SiO2 film on the Si(001) substrate in model 2, O atom (bonded to 1 H at 0.98 Å and 2 Si at 1.77 to 1.78 Å; bonded to the added H; 4.8 Å into the amorphous SiO2 from the interface) at interstitial H (charge +1; 5.4 Å into the amorphous SiO2 from the interface) in a stack
functional: HSE06 hybrid DFT
remark: one small model of the interface
intrinsic-atomic-orbital (IAO) charge of O (ground state): -0.75 e

amorphous SiO2/amorphous InGaZnO4 heterostructure, O atom (bonded to 1 Si at 1.64 Å and 2 In at 2.07 to 2.15 Å; at the interface) in a stack
functional: HSE06 hybrid DFT
remark: one small model of the interface
intrinsic-atomic-orbital (IAO) charge of O (ground state): -0.88 e

(001) silicon with HfO2 over a nitrogen-containing SiO2 interlayer, O atom (bonded to 2 Hf at 1.90 to 1.94 Å with an angle of 159°; 1.0 Å into the amorphous HfO2 from the SiO2/HfO2 interface nearest the channel's lower face) in a stack
functional: HSE06 hybrid DFT
remark: one small model of the interface
intrinsic-atomic-orbital (IAO) charge of O (ground state): -0.69 e

In-terminated InAs(001)/Al2O3 heterostructure, O atom (bonded to 1 Al at 1.80 Å and 2 In at 2.05 to 2.13 Å; 0.2 Å into the InAs from the interface) in a stack
functional: HSE06 hybrid DFT
remark: one small model of the interface
intrinsic-atomic-orbital (IAO) charge of O (ground state): -0.85 e

amorphous Al2O3/amorphous InGa3Zn2O8 heterostructure, O atom (bonded to 3 Al at 1.75 to 1.96 Å; 2.3 Å from the defect's centre; 5.4 Å into the amorphous Al2O3 from the interface) at an O vacancy (charge +2; 5.2 Å into the amorphous Al2O3 from the interface) in a stack
functional: HSE06 hybrid DFT
remark: one small model of the interface
intrinsic-atomic-orbital (IAO) charge of O (ground state): -0.88 e

HfO2 on Si(001), O atom (bonded to 3 Hf at 2.09 to 2.12 Å; 3.2 Å from the defect's centre; 2.4 Å into the amorphous HfO2 from the interface) at a Si dangling bond (backed by three Si) with added Cl (charge 0; 0.3 Å into the amorphous HfO2 from the interface) in a stack
functional: HSE06 hybrid DFT
remark: one small model of the interface
intrinsic-atomic-orbital (IAO) charge of O (ground state): -0.81 e

SiO2 on the (0001) and (000-1) surfaces of 4H-SiC, O atom (bonded to 2 Si at 1.61 to 1.62 Å with an angle of 165°; 2.9 Å from the defect's centre; 2.5 Å into the amorphous SiO2 from the interface at the Si face (0001) of 4H-SiC) at a Si dangling bond (backed by three C) with added F (charge 0; 0.1 Å into the 4H-SiC from the interface at the Si face (0001) of 4H-SiC) in a stack
functional: HSE06 hybrid DFT
remark: one small model of the interface
intrinsic-atomic-orbital (IAO) charge of O (ground state): -0.91 e

Al2O3 on Al0.25Ga0.75N(0001), O atom (bonded to 2 Al at 1.70 to 1.73 Å with an angle of 133°; 1.5 Å from the defect's centre; 4.9 Å into the amorphous Al2O3 from the interface at the Ga face (0001) of Al0.25Ga0.75N) at an O vacancy (charge +1; spin moment 1 μB; 4.8 Å into the amorphous Al2O3 from the interface at the Ga face (0001) of Al0.25Ga0.75N) in a stack
functional: HSE06 hybrid DFT
remark: one small model of the interface; the glass has partly ordered; atoms move off their sites
intrinsic-atomic-orbital (IAO) charge of O (ground state): -0.92 e